Computed values

We ran r2SCAN on Co1 O48 Rh8 Sr7 Te8 (space group P1) (remark: the magnetic order is undecided) and found that its largest atom-resolved magnetic moment is 2.52 μB, its spontaneous magnetization is 0.13 T and its energy gain of the FM state over the most stable alternative spin configuration is 1 meV per magnetic atom.

We ran the study of a defect (r²SCAN, against HSE06's band edges) on Fe(i) in ordered GaSb0.125As0.875 (space group F-43m) and found that its defect formation enthalpy at mid-gap E_F under the growth conditions most favourable to the defect is 2.17 eV and its interstitial formation energy at mid-gap (elemental reference) is 2.17 eV.

We ran r²SCAN+U on the (1 0 0) Bi2 Co1 O6 Tc1 surface (space group C2/c) (remark: with the H2O split) and found that its adsorption energy of H2O at a cation site is -1.65 eV and its adsorption energy difference (CO minus H2O) at a metal or metalloid cation site is 0.59 eV.

When interstitial H in MgTa2N4 (space group Cmcm) is calculated with r2SCAN, the excess volume of the cell with one added H atom over the pristine cell is 3.0 Å^3 and the difference in total cell magnetic moment (with minus without one interstitial H atom) is 0.00 μB.

When Ga2 Hg1 O4 (space group Fd-3m) is calculated with HSE06, the computed bandgap energy is 2.16 eV.

We ran the study of adsorption in BEEF-vdW (on RPBE's structures) on the (0 0 1) Bi1 Pb1 Pd2 surface (space group Cm) and found that its Bayesian error estimate σ for the adsorption energy of oxygen (BEEF-vdW) is 0.30 eV, its standard deviation σ_BEEF of the binding energy of adsorbed OOH is 0.34 eV and its BEEF-vdW ensemble uncertainty in the adsorption energy difference between O and OOH is 0.16 eV.

When MgSnO3 (phase not stated) is measured, the static permittivity is 33 (ceramic, 293 K, at 1 MHz). We ran r2SCAN on ilmenite-type MgSnO3 (space group R-3) and found that its static dielectric constant ε_0 is 9.9.

We ran r²SCAN+rVV10 on the (1 1 0) ordered HgSe0.75S0.25 surface (space group Pmn2_1) (remark: perhaps lowered by a distortion) and found that its γ_surf is 0.27 J/m2.

When Bi1 Li1 Sr1 (space group Pnma) is calculated with the study of doping limits (r²SCAN, against HSE06's band edges), the upper limit of the Fermi level under n-type doping, measured down from the CBM is -0.254 eV and the p-type pinning level E_pin − E_VBM is -0.93 eV.

When Al1 Mn5 (space group Cmmm) (compare: mixture) is calculated with RPBE against the same mixture relaxed again, the RPBE energy relative to the mixture of competing phases is 33 meV atom⁻¹.

We ran r²SCAN+rVV10 on Ge7 Sn24 Te32 W1 (space group R3m) and found that its bulk modulus B is 38 GPa.

We ran r²SCAN+rVV10 on Au1 Pb3 Rb1 (space group I4mm) and found that its crystal elongation from the Wulff construction is 1, its Wulff shape flatness is 1.05, its Wulff area ratio A_{hkl}/A_total for the dominant form is 28 %, its weighted surface energy of the Wulff shape is 0.50 J/m2, its formation energy at a particle size of 5 nm is -0.094 eV atom⁻¹ and its Wadell sphericity of the Wulff polyhedron is 0.97.

When Cd1 Ge15 S48 Si16 (space group P1) is calculated with r²SCAN+D4, the bulk modulus B is 19 GPa.

When Pb4 Sn11 Te16 W1 (space group I4/mmm) is calculated with r²SCAN+rVV10, the cell volume per atom is 31.9 A^3/atom.

We ran r2SCAN on Al11 Mg17 Tl1 (space group Cm) and found that its rigidity modulus is 25 GPa and its Young's modulus is 65 GPa.

When Cu2 Ge1 Mg1 Te4 (space group I-42m) is calculated with HSE06, the computed direct band gap is 1.01 eV, the computed band gap with SOC is 0.76 eV, the density ρ is 5.32 g/cc and the energy relative to competing phases is 5 meV atom⁻¹.

Experiment gives PdSe2 (distorted pyrite-type orthorhombic, Pbca) a density of 6.77 g/cm³. When verbeekite (PdSe2) is calculated with r2SCAN, the density ρ is 6.96 g/cc, the energy relative to competing phases is -36 meV atom⁻¹ and the cohesive energy per atom is 3.37 eV atom⁻¹.

When Hg3 Ti5 (space group P4/mmm) is calculated with r2SCAN, the formation enthalpy is -0.11 eV atom⁻¹.

When V(Te)^{×} in Cs1 Sb1 Sn1 Te3 (space group P3m1) is calculated with r²SCAN+rVV10, the vacancy-induced change in total magnetic moment is 0.00 μB.

We ran r²SCAN+rVV10 on Al1 F2 H1 (space group C2/c) and found that its density ρ is 2.76 g/cc, its energy relative to competing phases is 34 meV atom⁻¹ and its cohesive energy per atom is 4.56 eV atom⁻¹.

We ran HSE06 on Ni1 O28 Ti4 V7 (space group R3) and found that its computed direct band gap is 2.34 eV.

We ran HSE06 on In1 La15 Mo8 O48 (space group Cm) and found that its cell volume per atom is 16.1 A^3/atom.

We ran r2SCAN on Cu3Ru4O12 (space group Im-3) and found that its computed bandgap energy is 0.00 eV.

We ran PBEsol on the (151) surface of Zr2Ga3 (space group Fdd2) and found that its γ_surf is 1.77 J/m2.

When Ge2 La3 Si2 (space group C2/m) is calculated with a search for other structures (r²SCAN, from learned potentials' guesses), the energy difference E(lowest other structure found) − E(crystal) is 27 meV atom⁻¹.

When Bi15InV16O64 (space group I-4m2) is calculated with PBEsol, the magnetic moment per atom is 0.00 μB/atom.

We ran HSE06 on Bi3SbS6 (space group P21/m) and found that its cell volume per atom is 27.1 A^3/atom.

When Ag1 In3 P2 Se2 (space group P-4m2) is calculated with r²SCAN+rVV10, the magnetic moment per atom is 0.00 μB/atom.

When Hf1 N3 Sc2 (space group P-3m1) is calculated with r2SCAN, the bulk modulus B is 232 GPa.

We ran r²SCAN+rVV10 on Bi1 Cu1 (space group Pmma) and found that its magnetic moment per atom is 0.00 μB/atom.

We ran r2SCAN on the (0 1 0) B3 Ca4 La1 O10 surface (space group Cm) (remark: a learned potential puts a cut that couldn't be used 0.30 J/m² lower) and found that its E_vac − E_CBM (semilocal DFT) is 0.76 eV and its IE (semilocal DFT) is 5.72 eV.

We ran r2SCAN on ordered HgSe0.25S0.75 (space group P-43m) and found that its formation enthalpy is -0.22 eV atom⁻¹.